Calculated properties

[DFT (LDA)] monoclinic InSe, two-dimensional structure, number of layers: 2: ionization energy = 5.67 eV
[DFT (LDA)] PbSnO2 [P4/nmm], sheet, 2 layers: ionization energy = 5.51 eV
[DFT (LDA)] Sn3S2Se4 [R3, No. 146], two-dimensional structure, number of layers: 2 (remark: doubtful): ionization energy = 6.59 eV
[DFT (PBE)] orthorhombic BaF2(001) surface [Pnma, No. 62], 8.0 Å slab: ionization energy = 6.98 eV
[DFT (PBE)] GaAlP2(11-20) surface [P3m1, No. 156], 7.8 Å slab: ionization energy = 5.70 eV
[HSE06@PBE] low cristobalite (SiO2), (100) facet, 5.1 Å slab: ionization energy = 9.89 eV; vs observed: SiO2 (amorphous): ionisation energy = 9.4 eV
[DFT (PBE)] HfRuTiN3(010) surface [Imm2, No. 44], 8.3 Å slab: ionization energy = 3.60 eV
[PBE+rVV10L] InSc2N3, (10-10) film, about 11 Å thick ({211} on the underlying cubic axes): ionization energy = 3.81 eV
[HSE06@PBE] BaSeS3(100) surface [P2_1/m, No. 11], 21.7 Å slab: ionization energy = 5.27 eV
[DFT (PBEsol)] 4H diamond (C), (0001) facet, d_slab = 4.1 Å, hydrogen termination: ionization energy = 4.08 eV
[DFT (LDA)] Cu2GaBSe4 [I-4], (100) surface, 13.3 Å film: ionization energy = 5.50 eV
[DFT (r2SCAN)] Ba3P4 [Fdd2], (010) surface, 18.3 Å film: ionization energy = 2.87 eV
[DFT (r2SCAN)] molybdomenite (PbSeO3), (001) facet, 6.4 Å slab: ionization energy = 6.03 eV
[DFT (PBEsol)] corundum-type In2O3(0001) surface, 9.8 Å slab: ionization energy = 7.05 eV; vs observed: In2O3 (Ia-3): ionisation energy = 8.15 eV
[PBEsol+D3] Ga2AlP2As(11-20) surface [P3m1, No. 156], 4.0 Å slab: ionization energy = 5.56 eV
[HSE06@PBE] Si3GeC2O4 [C2], sheet, 1 layer (remark: doubtful): ionization energy = 7.47 eV